{"compound": "Co3 Ge1 Nb2", "space_group": "P6₃/mmc", "method": "r2SCAN", "plasma frequency [eV]": 3.07, "v_F,rms [×10⁵ m/s]": 2.87, "bulk resistivity × electron mean free path [×10⁻¹⁶ Ω m²]": 15.8, "plasma frequency along the direction where it is lowest [eV]": 2.44, "maximum plasma frequency [eV]": 4.05, "resistivity × MFP along the best axis [×10⁻¹⁶ Ω m²]": 9.26}
{"compound": "Au2 In1 Pd6", "space_group": "C2/m", "method": "r2SCAN", "plasma frequency [eV]": 4.24, "v_F,rms [×10⁵ m/s]": 4.08, "bulk resistivity × electron mean free path [×10⁻¹⁶ Ω m²]": 14.2, "plasma frequency along the direction where it is lowest [eV]": 3.80, "maximum plasma frequency [eV]": 4.75, "resistivity × MFP along the best axis [×10⁻¹⁶ Ω m²]": 12.7}
{"compound": "Al1 Mg2 Si2", "space_group": "P4/mbm", "method": "r2SCAN", "plasma frequency [eV]": 5.96, "v_F,rms [×10⁵ m/s]": 9.13, "bulk resistivity × electron mean free path [×10⁻¹⁶ Ω m²]": 13.5, "plasma frequency along the direction where it is lowest [eV]": 5.60, "maximum plasma frequency [eV]": 6.63, "resistivity × MFP along the best axis [×10⁻¹⁶ Ω m²]": 10.9}
{"compound": "Ge3 Mn3 O15 Sr4", "space_group": "P6₃/m", "method": "r²SCAN+U", "plasma frequency [eV]": 0.71, "v_F,rms [×10⁵ m/s]": 1.27, "bulk resistivity × electron mean free path [×10⁻¹⁶ Ω m²]": 135, "plasma frequency along the direction where it is lowest [eV]": 0.61, "maximum plasma frequency [eV]": 0.88, "resistivity × MFP along the best axis [×10⁻¹⁶ Ω m²]": 106}
{"compound": "Al1 Co2 Sc1", "space_group": "P4/mmm", "method": "r2SCAN", "plasma frequency [eV]": 3.52, "v_F,rms [×10⁵ m/s]": 3.73, "bulk resistivity × electron mean free path [×10⁻¹⁶ Ω m²]": 16.9, "plasma frequency along the direction where it is lowest [eV]": 3.27, "maximum plasma frequency [eV]": 3.63, "resistivity × MFP along the best axis [×10⁻¹⁶ Ω m²]": 15.3}
{"compound": "Al3 Ga1 La3", "space_group": "C2/m", "method": "r2SCAN", "plasma frequency [eV]": 1.56, "v_F,rms [×10⁵ m/s]": 2.24, "bulk resistivity × electron mean free path [×10⁻¹⁶ Ω m²]": 49.6, "plasma frequency along the direction where it is lowest [eV]": 1.41, "maximum plasma frequency [eV]": 1.75, "resistivity × MFP along the best axis [×10⁻¹⁶ Ω m²]": 41.9}
{"compound": "Rh6Zn5As", "space_group": "Immm", "method": "r2SCAN", "plasma frequency [eV]": 5.04, "v_F,rms [×10⁵ m/s]": 6.67, "bulk resistivity × electron mean free path [×10⁻¹⁶ Ω m²]": 13.6, "plasma frequency along the direction where it is lowest [eV]": 4.69, "maximum plasma frequency [eV]": 5.29, "resistivity × MFP along the best axis [×10⁻¹⁶ Ω m²]": 12.8}
{"compound": "Cr1 Li4 S8 U3", "space_group": "C2/m", "method": "r2SCAN", "plasma frequency [eV]": 1.49, "v_F,rms [×10⁵ m/s]": 3.01, "bulk resistivity × electron mean free path [×10⁻¹⁶ Ω m²]": 68.4, "plasma frequency along the direction where it is lowest [eV]": 0.39, "maximum plasma frequency [eV]": 1.90, "resistivity × MFP along the best axis [×10⁻¹⁶ Ω m²]": 41.2}
{"compound": "SrNiIrGe2", "space_group": "I-4m2", "method": "r2SCAN", "plasma frequency [eV]": 4.07, "v_F,rms [×10⁵ m/s]": 5.25, "bulk resistivity × electron mean free path [×10⁻¹⁶ Ω m²]": 16.5, "plasma frequency along the direction where it is lowest [eV]": 4.05, "maximum plasma frequency [eV]": 4.10, "resistivity × MFP along the best axis [×10⁻¹⁶ Ω m²]": 15.9}
{"compound": "Hf2 Ni2 Pd2 Sb4 Zr1", "space_group": "Pm", "method": "r2SCAN", "plasma frequency [eV]": 1.31, "v_F,rms [×10⁵ m/s]": 2.29, "bulk resistivity × electron mean free path [×10⁻¹⁶ Ω m²]": 73.3, "plasma frequency along the direction where it is lowest [eV]": 0.81, "maximum plasma frequency [eV]": 1.72, "resistivity × MFP along the best axis [×10⁻¹⁶ Ω m²]": 51.2}
{"compound": "Au1 Fr1 Sn2", "space_group": "Cmcm", "method": "r2SCAN", "plasma frequency [eV]": 2.95, "v_F,rms [×10⁵ m/s]": 7.96, "bulk resistivity × electron mean free path [×10⁻¹⁶ Ω m²]": 46.2, "plasma frequency along the direction where it is lowest [eV]": 0.71, "maximum plasma frequency [eV]": 3.72, "resistivity × MFP along the best axis [×10⁻¹⁶ Ω m²]": 29.6}
{"compound": "Ga4 Sr3 Zn2", "space_group": "P-6m2", "method": "r2SCAN", "plasma frequency [eV]": 3.59, "v_F,rms [×10⁵ m/s]": 4.89, "bulk resistivity × electron mean free path [×10⁻¹⁶ Ω m²]": 23.2, "plasma frequency along the direction where it is lowest [eV]": 0.78, "maximum plasma frequency [eV]": 4.36, "resistivity × MFP along the best axis [×10⁻¹⁶ Ω m²]": 16.1}
{"compound": "Ag1 Ga2 Nb1", "space_group": "P4/mmm", "method": "r2SCAN", "plasma frequency [eV]": 5.00, "v_F,rms [×10⁵ m/s]": 8.43, "bulk resistivity × electron mean free path [×10⁻¹⁶ Ω m²]": 17.6, "plasma frequency along the direction where it is lowest [eV]": 4.89, "maximum plasma frequency [eV]": 5.21, "resistivity × MFP along the best axis [×10⁻¹⁶ Ω m²]": 15.9}
{"compound": "Ag1 Pt1 Sc2", "space_group": "P4/mmm", "method": "r2SCAN", "plasma frequency [eV]": 5.97, "v_F,rms [×10⁵ m/s]": 6.20, "bulk resistivity × electron mean free path [×10⁻¹⁶ Ω m²]": 8.84, "plasma frequency along the direction where it is lowest [eV]": 5.78, "maximum plasma frequency [eV]": 6.07, "resistivity × MFP along the best axis [×10⁻¹⁶ Ω m²]": 8.75}
{"compound": "N2 Ti4 Zr1", "space_group": "R-3m", "method": "r2SCAN", "plasma frequency [eV]": 2.76, "v_F,rms [×10⁵ m/s]": 2.07, "bulk resistivity × electron mean free path [×10⁻¹⁶ Ω m²]": 15.0, "plasma frequency along the direction where it is lowest [eV]": 1.33, "maximum plasma frequency [eV]": 3.25, "resistivity × MFP along the best axis [×10⁻¹⁶ Ω m²]": 11.0}
{"compound": "Pt3 Rh1 Zn4", "space_group": "P4/mmm", "method": "r2SCAN", "plasma frequency [eV]": 5.63, "v_F,rms [×10⁵ m/s]": 9.34, "bulk resistivity × electron mean free path [×10⁻¹⁶ Ω m²]": 16.2, "plasma frequency along the direction where it is lowest [eV]": 5.33, "maximum plasma frequency [eV]": 5.77, "resistivity × MFP along the best axis [×10⁻¹⁶ Ω m²]": 14.8}